Computed values

| Compound | System | Theory | Remark | Result |
|---|---|---|---|---|
| Ru substituting for Mo at the coincidence interface of tetragonal MoSi2(110) with Ti-terminated TiN(111) | one solute atom per 0.71 nm², matched at 4:9 surface cells, rotated by 0.1°, TiN strained by 0.9% and 0.6% | RPBE | not checked against measurements; an idealized interface, with no sites tried inside the TiN | solute segregation energy to the energetically preferred site from a substitutional site in bulk MoSi2 (negative if bound) -0.83 eV |
| Si(110), with one H on each top Si atom | O atom (in C5H3F6O2; bonded to C, and to Si of the surface; accepting an H bond from O) of reacted hexafluoroacetylacetone (enol) (turned into C5H3F6O2 (with H from the slab, on Si)), coverage 0.80 per nm² | PBEsol ΔSCF on r²SCAN+rVV10 geometries | not checked against measurements; other products may be lower | shift in O 1s binding energy from O bonded to C in gaseous Hhfac -2.05 eV |
| cubic boron nitride | complex of the H interstitial and the H interstitial, charge +1, spin 1/2, about C3v symmetry, nucleus: N with 1 H at 0.98 Å and 3 B at 1.54 Å, 3.71 Å from the atom with the most spin | r²SCAN on HSE06 geometries | this charge is never the stable one | ¹⁴N nuclear quadrupole coupling constant 1.59 MHz; local spin population from Voronoi analysis 0.018 electrons |
| amorphous Ga-Zn-O with Ga:Zn = 5:1 | O atom (bonded to 2 Ga and 1 Zn at 1.88 to 2.00 Å), no defects, quench #8 | r2SCAN | such values missed their lab check; a learned potential made the glass | oxygen-17 quadrupolar coupling C_Q 5.39 MHz; quadrupolar asymmetry parameter ηQ 0.33 |